First-principles data

Crystal, Space group, System, Theory, Remark, Result
Au₅Ge, C2/m, -, RPA@r2SCAN, doubtful: it includes the strain energy of another functional's geometry, heat of formation 0.1 eV atom⁻¹
Cu₇Ag₂, P3̄1m, -, r2SCAN, -, density of states within about 0.2 eV of the Fermi energy 0.241 states/eV per atom
CrAg4, P-1, -, PBEsol, -, crystallographic density Dx 9.800 g/cm3; mean distance to the closest neighbouring atom 2.827 Å; length of lattice vector a 4.005 Å; lattice parameter b 4.937 Å; c lattice constant 4.942 Å; mean distance d_avg of the 12 nearest atoms from the Ag site 2.852 Å
TiCr2S6, C2/m, -0.75% uniaxial strain along [010], rVV10, -, length of lattice vector a 12.49 Å; lattice parameter b 3.372 Å; c lattice constant 8.071 Å; crystallographic density Dx 3.495 g/cm3; mean distance to the closest neighbouring atom 2.370 Å; distance from sulfur to the closest atom in its first coordination shell 2.358 Å